First-principles data

## Gd$_{3}$Zn$_{11}$ (space group Immm)
DFT-PBE results
maximum local moment m$_{max}$: 7.06 Bohr magnetons
saturation magnetic polarisation J$_{s}$: 0.99 T
modulus of the electron spin polarization P(E$_{F}$): 23 %
E(lowest non-FM order) − E(FM): 1 meV per magnetic atom